Simulation summary

compound; space group; system; method; remark; result
CrMn₂Al(110); P4/mmm, no. 123; 4.0 Å thin film; PBEsol; doubtful; surface energy 2.46 J m⁻²
Ta₃ReSe₈; Imm2, no. 44; -; rev-vdW-DF2; -; N(E) within ~0.4 eV of E_F 0.385 states/eV per atom
Bi₂CuO₄; I4/mmm, no. 139; point defect Au_Cu, 1/5 substitution; PBEsol; -; N(E) within ~0.4 eV of E_F 0.231 states/eV per atom
ordered Hf₀.₂₅Ti₁.₇₅N; Imm2, no. 44; point defect V_N⁰ (site 2 of 3), pure-element reservoirs, 36-atom supercell; r2SCAN; -; energy of formation 4.59 eV
α-GeTe; -; point defect Rh_Ge, 1/16 substitution; r2SCAN; -; substitution energy E_sub 0.48 eV
Fe₂Pt₄Pd₃(001); C2/m, no. 12; 15.4 Å thin film; PBEsol; -; work function φ 4.88 eV
Pd₂Ni(110); Immm, no. 71; 10.8 Å thin film; PBEsol; -; net magnetization 0.52 μ_B/atom
TiSnNbS₆; Cm, no. 8; point defect Bi_Sn, with 25% bismuth; r2SCAN+D3(BJ); -; "lattice parameter a 13.18 angstrom; b lattice parameter 3.510 angstrom; unit-cell parameter c 8.470 angstrom; ⟨d_NN⟩ (dopant site, 6-fold coordination) 2.704 angstrom; relative change in mean atomic volume 1.691 %"
ZrPt₆Zn₅; C2/m, no. 12; point defect V_Zn⁰ (site 2 of 3), simulation box of 36 atoms; r2SCAN; -; N(E) within ~0.4 eV of E_F 0.249 states/eV per atom
MgCdHgZnS₄; I4̄, no. 82; -; MACE-MPA-0 (machine-learned potential); -; formation energy -0.75 eV/atom
CaPd₂Au₄; I4/mmm, no. 139; -; r2SCAN-L; -; N(E) within ~0.4 eV of E_F 0.368 states/eV per atom
Fr₂TaOCl₅; I4mm, no. 107; -; HISS; -; conduction-band effective mass 1.84 m0
PtCu₄; I4/mmm, no. 139; -; PBEsol; -; formation energy -0.05 eV/atom
TiAl3-type Pd₃In; -; -; PBEsol; doubtful: the average over energy may be far from the value at the Fermi level itself, and can even change the other way; N(E) within ~0.4 eV of E_F 0.595 states/eV per atom
HgZn₂Te₃(010); Cc, no. 9; 6.6 Å thin film; HSEsol; -; calculated minimum direct energy gap 2.067 eV
BeCdGe₂As₄; I4̄, no. 82; point defect As_Cd⁰, simulation box of 32 atoms; HSE06; -; calculated energy gap between occupied and unoccupied states 0.000 eV